Calculated properties

Compound & Space group & System & Functional & Remark & Result \\
\hline
the reaction CH3C(C)C(C)CH2* → CH3C(C)C(C)CH* + H* on Ru(10-11) & - & - & harmonic transition-state theory on RPBE//rev-vdW-DF2 & - & lg(k_fwd/s⁻¹) at 200 °C 6.3; lg(k_fwd/s⁻¹) at 300 °C 7.5; lg(k_fwd/s⁻¹) at 400 °C 8.4; common logarithm of the rate constant of the back reaction in s⁻¹ per site, at 300 °C and unit coverages 7.2 \\
clean molybdenum (110) surface & - & MoOCl4 adsorbed on a full inhibitor layer of butylphosphonic acid (bound by BuPO3H2 → PC4H10O3* + ½ H2; 5.9 per nm²), lateral cell area: 1.54 nm² & r2SCAN+rVV10 & the adsorbed precursor is ionized, so this holds only at about one per cell & shortest distance from the molecule's Mo to an inhibitor's H 2.78 Å; elevation of the precursor's Mo above the highest non-hydrogen atom of the undisturbed layer 2.9 Å; sum of the Bader net atomic charges over the adsorbed molecule -0.73 e \\
amorphous SiO2 with 4.1 OH/nm² & - & band of the bend of OH bonded to Si (mixed with the Si-O stretch of OH bonded to Si; the higher in wavenumber of 2 such; one mode per cell) at the reacting site before the step O-H* + O-HfCl3* → (O)2HfCl2* + HCl (earlier: HfCl4 binds at O-H and loses Cl as HCl), lateral cell size 1.5 nm² & r2SCAN+rVV10 & one small patch, and a learned potential made the glass & relative contribution of the named vibration to the band 56 % \\
amorphous 1:1:2 indium-gallium-zinc oxide & - & O atom (bonded to 1 Ga and 2 Zn; 3.40 Å from the defect) at an O vacancy (charge +2; the missing O was bonded to 2 In and 2 Zn; nearest metals Zn at 2.1 Å, In at 2.1 Å, In at 2.5 Å, Zn at 2.7 Å and Zn at 3.3 Å) & HSE06 on r2SCAN geometries & such values missed their lab check; a learned potential made the glass & NQCC C_Q for ¹⁷O 5.09 MHz \\
SiO on the Si-terminated (10-12) surface of TaSi2 & - & - & RPBE//rev-vdW-DF2 & the same calculation in rev-vdW-DF2 missed its lab check & E_ads (negative if bound) -2.04 eV; ΔEf (vs. H2O(g), SiH4(g), H2(g)) -0.69 eV \\
surface reaction SiH2F_ads → SiHF_ads + H_ads on tetragonal MoSi2(110) terminated by both Mo and Si atoms & - & - & optB88-vdW//rev-vdW-DF2 & not checked against measurements & energy change of the surface reaction, each species adsorbed on its own -0.02 eV \\
beta-Si3N4 & P63/m & interstitial H, net spin 0 μB at charge +1 and 1 μB at charge 0, in a metastable form at charge 0 & HSE06 + one-dimensional multiphonon theory & one charge is never the lowest (negative U); from an extrapolated curve; other routes probably dominate; near or past the s-wave limit, so it only shows fast capture; such values missed their lab check badly, and real capture can be far faster & direct non-radiative multiphonon capture cross-section for electrons at 300 K, defect initially in charge state +1 6.7e-15 cm²; direct non-radiative multiphonon capture cross-section for electrons at 150 K, defect initially in charge state +1 6.7e-15 cm²; direct non-radiative multiphonon capture cross-section for electrons at 450 K, defect initially in charge state +1 8.4e-15 cm²; electron capture coefficient Cn at 300 K by direct multiphonon capture, initial charge state +1 9.3e-08 cm³/s; Eσ for electron capture near 300 K, initial charge state q = +1 0.01 eV \\
In2O3 (cubic, Ia-3) with 6.25% W occupancy of the In sublattice (1.9×10²¹ cm⁻³) & - & charge-neutral periodic doping, site bonded to 6 oxygen atoms, cell fixed to the undoped r2SCAN lattice, dopant site symmetry 2, no spin-orbit interaction & LAK on r2SCAN geometries & not checked against measurements; another form is close in energy, and other methods may prefer it & mean energy of the lowest majority-spin W d level in the conduction band (above the valence band edge) 2.83 eV; bottom of the lowest majority-spin W d level in the conduction band (above the valence band edge) 2.65 eV; top of the lowest majority-spin W d level in the conduction band (above the valence band edge) 3.07 eV; occupancy of the lowest majority-spin W d resonance in the conduction band 100 %; share on W of the lowest majority-spin W d level in the conduction band 70 % \\
polar orthorhombic (Pca21) HfO2 with La on 6.25% of the cation sites and Nb on 6.25% of the cation sites & - & (001) film at -2% biaxial strain, one quasi-random Hf28La2Nb2O64 cell & DFT-PBEsol & not checked against measurements & average low-frequency dielectric constant at constant strain 23.3; through-thickness static dielectric constant at fixed strain 24.3; mean electronic dielectric constant 5.29; static dielectric constant for E ∥ a (long axis), clamped cell 20.4; static dielectric tensor component ε22 at constant strain 25.1; static dielectric constant along the polar c axis at fixed strain 24.3 \\
RhSi & Pnma, orthorhombic & free-standing [010] NW (diameter 0.47 nm), modeled as a periodic Rh2Si2 cell of 4 atoms & PBEsol + non-self-consistent spin-orbit coupling on rescaled r2SCAN geometries & - & density of states at the Fermi level 0.724 states/(eV atom) \\
Sn3PtBa & I4mm, tetragonal & r2SCAN lattice parameters and atomic positions & r2SCAN+SOC + Boltzmann transport with a constant mean free path & not checked against measurements & Δρ⊥/ρ0 (orbital, averaged over three axes, Bλ = 100 T·nm) 1.8 %; Δρ⊥/ρ0 (orbital, averaged over three axes, Bλ = 1000 T·nm) 48 %; orbital contribution to the longitudinal magnetoresistance at Bλ = 100 T nm, averaged over x, y and z 0.97 %; orbital contribution to the longitudinal magnetoresistance at Bλ = 1000 T nm, averaged over x, y and z 18 % \\
third transition state in the aqueous cleavage of the Si-Si bond of SiH2F-SiH3 (a cluster model of silicon) by water & - & 3 further explicit waters, in pure water, associative path; at this point: 3 H transfers & B3LYP-D4/C-PCM & - & length of the Si–Si bond to the leaving group 4.110 Å; imag. freq. (abs. value) 479 cm^-1 \\
amorphous TiSi2O6 & - & reaction Ti-O + H2O → Ti-OH + H-O of one molecule with one Ti-O bond, at one 1.81 Å bond picked as typical, with the attacked Ti bonded to 4 O, and the leaving O to 1 Si and 1 Ti at an angle of 155° to the bond & r2SCAN+rVV10 & this method missed its lab check on reaction energies; a learned potential made the glass; the search is unsure in glasses with a metal; the attacked bond doesn't fully break & Gibbs free energy of reaction at 25 °C with each gas at 1 bar 0.56 eV; Gibbs free energy of reaction at 400 °C with each gas at 1 bar 1.14 eV; Gibbs free energy of reaction at 900 °C with each gas at 1 bar 1.88 eV \\
fluorinated (-111)-oriented slab of monoclinic ZrO2 with 18.0 × 10¹⁴ fluorine atoms per cm² & - & reaction Zr* + 4 F* + 3 Ga(NMe2)3(g) → Zr vacancy + ZrF(NMe2)3(g) + 3 GaF(NMe2)2(g) at a top Zr atom (originally bonded to already come out onto the surface, 6.4 Å from its site, and has 6 F), surface: rebuilt, cell area: 1.33 nm² & r2SCAN+rVV10 & this method missed its lab check on which materials etch; the surface has many rebuilt forms, and lower ones may exist; the surface is metastable, as it has a lower form & energy of the overall reaction per atom removed 3.87 eV \\
gaseous InMe2(NMe2) & - & name: (dimethylamido)dimethylindium & ωB97M-V//ωB97X-D3(BJ) & - & In 5p weight in the excess-electron MO of the relaxed anion 44 %; In 5s weight in the excess-electron MO of the relaxed anion 20 %; C 2p weight in the excess-electron MO of the relaxed anion 9 %; N 2p weight in the excess-electron MO of the relaxed anion 8 %; H 1s weight in the excess-electron MO of the relaxed anion 6 %; excess-electron orbital weight outside the occupied free-atom shells (relaxed anion) 10 % \\
amorphous HfO2 with 6.7 OH/nm² & - & reaction O-H* + HfCl4 → O-HfCl3* + HCl at a full inhibitor layer of pyrrole (bound by pyrrole + OH* → C4H4N* + H2O; 3.3 per nm²), in-plane cell area 1.19 nm², pressure of the gas 10 Pa & transition-state theory on HSE06-D3(BJ)//r2SCAN+rVV10 & not checked against measurements; from a constrained structure, not a true saddle; one patch of a glass that a learned potential made; the true top may be higher; with estimated vibrations & log10 of the net rate per site in s⁻¹ at 150 °C, for this reaction in the absence of competing ones -0.6; log10 of the net rate per site in s⁻¹ at 250 °C, for this reaction in the absence of competing ones -0.7; log10 of the net rate per site in s⁻¹ at 350 °C, for this reaction in the absence of competing ones -0.7 \\
perovskite SrTiO3 with 1 C for Ti in 4 formula units & - & stress-free, space group P1, pseudocubic axes a ≤ b ≤ c, single domain at 0 K and fixed strain & DFT (LDA) & the same calculation in r2SCAN+rVV10 missed its lab check; the cell is polar, so this may be a frozen ferroelectric's response; omits the quantum motion that keeps real SrTiO3 non-polar & c-axis relative permittivity between −1 and +1 MV/cm 55.4; P_ind (1 MV/cm, c axis, stiffer polarity) 4.62 μC/cm²; capacitive energy density on charging to 1 MV/cm along +c or −c, whichever is dielectrically stiffer 2.23 J/cm³; field-induced polarisation along c at 1 MV/cm, softer sense 5.01 μC/cm²; Wst at 1 MV/cm (field along the softer of ±c) 2.47 J/cm³ \\
amorphous SiO2 with one OH group per six Si atoms (Si36O75H6 model) & - & one Xe atom, bottleneck geometry for a single cell: centre to nearest atom of the empty glass 2.36 Å, ring composition 12 Si and 12 O, shortest guest–glass separation Xe···O 2.89 Å & PBE0-D3(BJ) on r2SCAN+rVV10 geometries & not checked against measurements; the glass is a bond-switching model & activation energy of permeability (peak of the lowest-barrier path across the glass, gas-phase reference) 1.16 eV; activation energy for diffusion, from the most stable site to the top of the easiest path through the glass 1.62 eV \\
gaseous IrOBr⁺ & - & doublet, cation of: bromooxoiridium & B2GP-PLYP-D3(BJ)//ωB97X-D3(BJ) & spin-contaminated & Eel(quartet) − Eel(doublet) 0.38 eV \\
α-AlF3(01-12) with an added AlF3 monomer & - & reaction Al* + 3 F* + 2 SiCl4(g) → AlFCl2(g) + 2 SiFCl3(g) at the added Al atom (originally bonded to 5 F), lateral cell area of 1.92 nm² & HSE06-D3(BJ)//r2SCAN+rVV10 & r2SCAN+rVV10 missed its lab check on which materials etch & energy of the overall reaction per atom removed 2.63 eV \\
low-density amorphous structure of InGaZnO4 at 4.75 grams per cubic centimetre & - & Ga atom (bonded to 5 O at 1.86 to 2.17 Å), quenched structure 7, no defects & LAK on r2SCAN geometries & such values missed their lab check; a learned potential made the glass & C_Q(⁷¹Ga) 14.2 MHz \\
gas-phase ion-pair formation e⁻ + Al(NEtMe2) → Al⁻ + NEtMe2⁺ + e⁻ & - & - & PBE0-D3(BJ)//ωB97X-D3(BJ) & not checked against measurements & thermochemical threshold at 0 K 7.67 eV \\
Sb_S defect in a free-standing 2H-MoS2 monolayer & - & - & DFT-HSE06 & such values missed their lab check & (0/-) thermodynamic transition level above the valence band edge 0.94 eV; (0/-) thermodynamic transition level below the conduction band edge 1.28 eV; (0/-1) charge transition level relative to the vacuum level -5.43 eV \\
In2S3 monolayer (α-In2Se3 prototype) & - & uniform polarization reversal at fixed lattice, starting with the fourfold metal below and sixfold above, s is the path length over all atoms & r2SCAN+rVV10 & not checked against measurements & energy relative to the start at s = 2.93 Å -24.1 meV per 5-atom cell; energy relative to the start at s = 3.41 Å -14.2 meV per 5-atom cell; energy relative to the start at s = 3.79 Å 10.4 meV per 5-atom cell; energy relative to the start at s = 4.27 Å 24.6 meV per 5-atom cell; energy relative to the start at s = 4.64 Å 19.2 meV per 5-atom cell; energy relative to the start at s = 5.04 Å 6.8 meV per 5-atom cell \\